DFT results

C2TiW(10-10) in R-3m, No. 166, film thickness 5.3 Å
functional: r2SCAN
average DOS within approximately ±0.2 eV of the Fermi level: 0.415 states/eV per atom

MoW(010) in Cmmm, No. 65, film thickness 11.1 Å
functional: PBEsol
specific surface energy: 3.4 J/m2